Calculated properties

F–P bond cleavage in adsorbed PF on Ir(111), leaving F* and P* was studied in RPBE//rev-vdW-DF2, where its activation barrier from the adsorbed reactant equals 1.10 eV.

the loss of one H atom from adsorbed Ti(NH$_3$)Cl$_3$ to the N/Ti-terminated TiN(100) surface, leaving Ti(NH$_2$)Cl$_3$* and H* was studied in r²SCAN+rVV10//rev-vdW-DF2 (remark: the same calculation in rev-vdW-DF2 missed its lab check), where its activation barrier from the adsorbed reactant equals 0.47 eV.

the reaction C6H6* → CHCHCHCHCHCH* on Ni(111) was studied in optB88-vdW//rev-vdW-DF2 (remark: the same calculation in rev-vdW-DF2 missed its lab check), where its activation barrier from the adsorbed reactant equals 1.22 eV and its energy of the transition state relative to the gas-phase reactant equals -0.41 eV.

the reaction Ru(PhEt)(chd)* → Ru(chd)* + PhEt* on Ru(0001) precovered with 7.5 NH per nm² (1.59 nm² cell, PhEt: ethylbenzene, chd: 1,3-cyclohexadiene) was studied in r²SCAN+rVV10//rev-vdW-DF2 (remark: the same calculation in rev-vdW-DF2 missed its lab check on clean surfaces' barriers; DFT didn't follow the whole path), where its activation barrier from the adsorbed reactant equals 1.43 eV and its energy of the transition state relative to the gas-phase reactant equals 0.21 eV.

Within optB88-vdW//rev-vdW-DF2, the surface reaction CO$_2$* → CO* + O* on the Si-terminated IrSi(011) surface (axes b < a < c) (remark: the same calculation in rev-vdW-DF2 missed its lab check) is found to have an activation barrier from the adsorbed reactant of 0.55 eV and an energy of the transition state relative to the gas-phase reactant of -0.40 eV.

the reaction CH3CH2CH3* → CH3CH2CH2* + H* on Si-terminated PtSi(011) (axes b < a < c) was studied in optB88-vdW//rev-vdW-DF2 (remark: the same calculation in rev-vdW-DF2 missed its lab check), where its activation barrier from the adsorbed reactant equals 1.33 eV and its energy of the transition state relative to the gas-phase reactant equals 0.93 eV.

Within RPBE//rev-vdW-DF2, the reaction SiH3OH* → SiH3* + OH* on Si-terminated tetragonal WSi2(112) is found to have an activation barrier from the adsorbed reactant of 0.43 eV and an energy of the transition state relative to the gas-phase reactant of 0.43 eV.

the decomposition of surface-bound CH$_3$CH$_2$C(O)CHCHCHCH to surface-bound CH$_3$CHC(O)CHCHCHCH and hydrogen adatom on Rh(111) was studied in rev-vdW-DF2 (remark: this method missed its lab check), where its activation barrier from the adsorbed reactant equals 0.34 eV.

the reaction Ni(iPr-amd)* → Ni(CH3CH(CH3)NC(CH3)NC(CH3)CH3)* + H* on Ni-terminated δ-Ni2Si(100) (axes b < a < c) (iPr-amd: N,N'-diisopropylacetamidinate) was studied in RPBE//rev-vdW-DF2, where its activation barrier from the adsorbed reactant equals 0.25 eV.

Within r²SCAN+rVV10//rev-vdW-DF2, breakdown of CFC(O)CCO already adsorbed on copper (111) into CFCO* and CCO* (remark: the same calculation in rev-vdW-DF2 missed its lab check) is found to have an activation barrier from the adsorbed reactant of 0.57 eV.

the decomposition of surface-bound C$_2$H$_5$ to surface-bound CH$_3$CH and hydrogen adatom on Mo(111) was studied in r²SCAN+rVV10//rev-vdW-DF2 (remark: the same calculation in rev-vdW-DF2 missed its lab check), where its activation barrier from the adsorbed reactant equals 0.80 eV.

Within rev-vdW-DF2, Al–Cl bond cleavage in adsorbed Al(N(CH$_3$)$_2$)Cl to give adsorbed Al(N(CH$_3$)$_2$) and Cl on Al/Ir-terminated IrAl(110) (remark: this method missed its lab check) is found to have an activation barrier from the adsorbed reactant of 0.86 eV.